First-principles data

| formula | symmetry | theory | result |
|---|---|---|---|
| hexagonal MnCoSi | - | PBE | E_f -0.40 eV/atom |
| Ta12Os4PdSe2 | I4/mmm, #139 | r2SCAN+rVV10 | E_f -0.30 eV/atom |
| TlSr2SbO6 | P21/c, #14 | r2SCAN | calculated minimum direct band gap 1.73 eV |
| YOsIrB2 | Fdd2, #43 | r2SCAN | V/N 14.6 Å³/atom |